Crystal, Space group, System, Functional, Remark, Result
tetragonal Bi1 Cr1 O3, "P4mm, No. 99", -, MACE-MPA-0 (machine-learned potential), not the ground state, lowest optical phonon frequency at Γ (imaginary shown as negative) -117.9 cm^-1
rhombohedral Al1 O6 Sm2 Ti1, "R-3, No. 148", -, SevenNet-0 (machine-learned potential), -, lowest optical phonon frequency at Γ (imaginary shown as negative) 41.58 cm^-1
Ba2CrMnO6, P-3m1, -, PET-OMat-S (machine-learned potential), -, lowest optical phonon frequency at Γ (imaginary shown as negative) -30.67 cm^-1
rhombohedral ordered ZnSe0.5Te0.5, "R3m, No. 160", +1% uniaxial strain along [0001], CHGNet 0.3.0 (machine-learned potential), -, lowest optical phonon frequency at Γ (imaginary shown as negative) 32.27 cm^-1
cubic Cr1 Si2, "Fm-3m, No. 225", -, GGA-PBE, -, lowest optical phonon frequency at Γ (imaginary shown as negative) 258.3 cm^-1
orthorhombic Hf1 O4 Si1, "Cmmm, No. 65", +2.4% biaxial strain in the (001) plane, GGA-PBE, -, lowest optical phonon frequency at Γ (imaginary shown as negative) 161.0 cm^-1
tetragonal ordered CdS0.5Se0.5, "P-4m2, No. 115", on the lattice of Hg2SSe, GGA-PBEsol, -, lowest optical phonon frequency at Γ (imaginary shown as negative) 50.31 cm^-1
1T-TaSe2, -, -, rev-vdW-DF2, -, lowest optical phonon frequency at Γ (imaginary shown as negative) 146.5 cm^-1
ZrGeO4, I-4m2, -, r2SCAN meta-GGA, -, lowest optical phonon frequency at Γ (imaginary shown as negative) 163.5 cm^-1
hcp Hf, "P63/mmc, No. 194", -, GGA-PBEsol, -, lowest optical phonon frequency at Γ (imaginary shown as negative) 80.44 cm^-1
tetragonal ordered In0.5Al0.5P, "P-4m2, No. 115", -0.5% uniaxial strain along [110], PET-OMAD-S+D3(BJ) (machine-learned potential), -, lowest optical phonon frequency at Γ (imaginary shown as negative) 83.10 cm^-1
rhombohedral ordered Cd0.5Hg0.5S0.5Se0.5, "R3m, No. 160", -1.5% uniaxial strain along [0001], Stillinger-Weber (force field), -, lowest optical phonon frequency at Γ (imaginary shown as negative) 65.01 cm^-1
orthorhombic I1 Ni2 P1, "Pmn21, No. 31", -, SevenNet-l3i5 (machine-learned potential), -, lowest optical phonon frequency at Γ (imaginary shown as negative) 63.56 cm^-1
wurtzite AlAs, -, -, RPBE+D3, -, lowest optical phonon frequency at Γ (imaginary shown as negative) 68.65 cm^-1
tetragonal In1 La1 Rh2 Sn1, "I4mm, No. 107", -, MACE-MPA-0 (machine-learned potential), -, lowest optical phonon frequency at Γ (imaginary shown as negative) 52.43 cm^-1
fluorite-type Al2Cu, "Fm-3m, No. 225", "+3% biaxial strain in the (001) plane, other dimensions held", GGA-PBE, -, lowest optical phonon frequency at Γ (imaginary shown as negative) 222.2 cm^-1
BaNCTeCl, P21/m, -, GGA-PBE, -, "lowest optical phonon frequency at Γ (imaginary shown as negative) 36.12 cm^-1; orientationally averaged electronic relative permittivity εr,∞ 3.847; long-wavelength index of refraction (isotropic average) 1.961"
monoclinic Ga6 Nb1 V1, "C2/m, No. 12", -, PET-MAD-S 1.6 (machine-learned potential), -, lowest optical phonon frequency at Γ (imaginary shown as negative) 92.74 cm^-1
rhombohedral As1 Ca1 Te3, "R-3, No. 148", -, PBE+D3(BJ), -, lowest optical phonon frequency at Γ (imaginary shown as negative) 23.53 cm^-1
Cu1 O2 Sn1, -, "two-dimensional crystal, +1.5% biaxial strain in its plane", PET-OMAD-S (machine-learned potential), -, lowest optical phonon frequency at Γ (imaginary shown as negative) 152.4 cm^-1
gamma-TiH, "P42/mmc, No. 131", +1.5% biaxial strain in the (001) plane, GGA-PBE, -, lowest optical phonon frequency at Γ (imaginary shown as negative) 189.8 cm^-1
monoclinic Ca1 Cl5 Cr1, "C2/c, No. 15", -, PET-OMat-S (machine-learned potential), -, lowest optical phonon frequency at Γ (imaginary shown as negative) -25.68 cm^-1
β-GaSe, -, +1.6% biaxial strain in the (0001) plane, PBE+D3(BJ), -, lowest optical phonon frequency at Γ (imaginary shown as negative) 19.61 cm^-1
HfSn3O8, P-4m2, -, GGA-PBEsol, -, "lowest optical phonon frequency at Γ (imaginary shown as negative) -51.25 cm^-1; orientationally averaged electronic relative permittivity εr,∞ 5.354"
wurtzite CuCl, "P63mc, No. 186", -, GGA-PBE, -, lowest optical phonon frequency at Γ (imaginary shown as negative) 35.45 cm^-1
Fe2PtNi, P3m1, -, SevenNet-0 (machine-learned potential), -, lowest optical phonon frequency at Γ (imaginary shown as negative) 59.79 cm^-1
cubic O3 W1, "Pm-3m, No. 221", "+1% biaxial strain in the (001) plane, other dimensions held", GGA-PBE, -, lowest optical phonon frequency at Γ (imaginary shown as negative) -324.6 cm^-1
cubic ordered Sn0.625Si0.375, "P-43m, No. 215", -, GGA-PBEsol, doubtful, lowest optical phonon frequency at Γ (imaginary shown as negative) 49.17 cm^-1
cubic Li2 S1, "Fm-3m, No. 225", on the lattice of Li2Se, GGA-PBEsol, -, "lowest optical phonon frequency at Γ (imaginary shown as negative) 249.8 cm^-1; orientationally averaged electronic relative permittivity εr,∞ 3.880; long-wavelength index of refraction (isotropic average) 1.970; optical anisotropy Δn (ne − no) 0.000"
GeSi2, P-3m1, "+3.6% biaxial strain in the (0001) plane, other dimensions held", GGA-PBEsol, -, lowest optical phonon frequency at Γ (imaginary shown as negative) 72.32 cm^-1
tetragonal O6 Sn1 Sr2 Ti1, "I4/m, No. 87", -, MACE-MPA-0 (machine-learned potential), -, lowest optical phonon frequency at Γ (imaginary shown as negative) -43.68 cm^-1
orthorhombic Al6 As1 P5, "C222, No. 21", -, GFN1-xTB (tight binding), -, lowest optical phonon frequency at Γ (imaginary shown as negative) 93.57 cm^-1